DFT results

At the r2SCAN level, monoclinic MnNb₂Se₄ in C2/m shows a closest Nb–Se contact distance of 2.57 angstrom and a closest Mn–Se contact distance of 2.61 angstrom.

According to r2SCAN+rVV10, monoclinic Y₆GaTe₅ in C2/m has an ε_1 at 633 nm of 4.0 and an imaginary permittivity ε″ at 633 nm of 7.1.

According to r2SCAN+U, Ca3CoNb2O9 in P21/c has an electron occupation of the 3d subshell per cobalt atom of 7.2, a DOS-weighted average of E − E_VBM over occupied Co 3d states of -2.43 eV, an electron occupation of the 4d subshell per niobium atom of 2.6, a DOS-weighted average of E − E_VBM over occupied Nb 4d states of -4.23 eV, an electron occupation of the 2p subshell per oxygen atom of 5.1 and a DOS-weighted average of E − E_VBM over occupied O 2p states of -2.77 eV.

According to r2SCAN+rVV10, triclinic C₃₄H₃₀N₂NiO₁₂ in P1̄ has a pressure coefficient of the band gap dE_g/dP of -92.9 meV/GPa, a computed band-gap deformation potential dE_g/d ln V of 1.77 eV, a computed slope of the minimum direct gap vs. ln(V/V_0) of 1.86 eV and a bulk modulus B of 19.1 GPa.

At the r2SCAN+rVV10 level, triclinic C₃₀H₃₀N₆O₄ in P1̄ shows an average Bader charge of C of 0.29 e, an average Bader charge of H of 0.12 e, an average Bader charge of O of -1.15 e and an average Bader charge of N of -1.27 e.

At the r2SCAN level, monoclinic La₁₂Ir₅Pt₂ in C2/m shows an atomic volume of 31 Å^3/atom.

At the r2SCAN+rVV10 level, Rb4KTl3Br8 in R-3m shows an average Bader volume per Rb atom of 29.2 Å3, an average Bader volume per K atom of 22.4 Å3, an average Bader volume per Tl atom of 33.8 Å3 and an average Bader volume per Br atom of 45.2 Å3.

At the r2SCAN level, rhombohedral Ac₂H₄Te in R3̄m shows an in-plane electron effective mass m*_ab of 0.84 m_e and an electron effective mass m_e* along the c direction of 3.6 m_e.

According to r2SCAN, hexagonal ScPtAs in P6̄2m has an average Bader volume per Sc atom of 10.7 Å3, an average Bader volume per Pt atom of 21.8 Å3 and an average Bader volume per As atom of 19.2 Å3.

According to r2SCAN+rVV10, tetragonal GaAs in P4₂/mnm has a closest Ga–As contact distance of 2.43 angstrom.

At the r2SCAN level, orthorhombic ErPdGa in Pnma shows a hyperbolic spectral bandwidth Δ(ħω) of 0.00 eV and an average interband ε₂ between 800 and 2500 nm of 41.

According to r2SCAN, TiNi4Ga in C2/m (remark: metallic, and in good metals electrons carry most of the heat) has a Pugh's ductility index (B/G) of 2.82, a P-wave velocity V_P of 5.85 km s⁻¹, a transverse sound velocity of 2.87 km s⁻¹, an average acoustic velocity of 3.22 km s⁻¹, a Debye temperature of 423 K and an amorphous limit of the lattice thermal conductivity of 1.3 W m⁻¹ K⁻¹.

According to r2SCAN, Ba2Ga5Al3 in Ibam has an interband ε_2 at 0.5 eV of 49, an interband ε_2 at 0.75 eV of 31, an interband ε_2 at 1 eV of 23, an interband ε_2 at 1.25 eV of 24, an interband ε_2 at 1.5 eV of 26 and an interband ε_2 at 2 eV of 28.

According to r2SCAN, hexagonal Zr₂Fe₃Ru in P6₃/mmc has an average Bader charge of Zr of 1.40 e, an average Bader charge of Fe of -0.44 e and an average Bader charge of Ru of -1.48 e.

At the r2SCAN level, cubic ScPtAuIn in F4̄3m shows a C11 of 153 GPa, a C12 of 128 GPa and a C44 of 58.3 GPa.

According to r2SCAN, NaMn5S8 in P1 has a closest Mn–S contact distance of 2.27 angstrom and a closest Na–S contact distance of 2.98 angstrom.